First-principles data

1. anatase TiO2 (space group I41/amd), Co on Ti's site, charge +1, spin 1, about Cs symmetry, nucleus: Co with 6 O at 1.77 to 1.94 Å, part of the defect and with the most spin: r²SCAN on HSE06 geometries (remark: not checked against measurements; a lower, rearranged state exists) quadrupole coupling eQVzz/h of ⁵⁹Co -82.5 MHz
2. c-Si, Co–Sn defect pair (Co_{i}–Sn_{Si}), charge +1, spin 1, about C2v symmetry, nucleus: Co with 9 Si at 2.40 to 2.77 Å and 1 Sn at 2.85 Å, part of the defect and with the most spin: PBEsol on HSE06 geometries (remark: not checked against measurements) quadrupole coupling eQVzz/h of ⁵⁹Co -13.4 MHz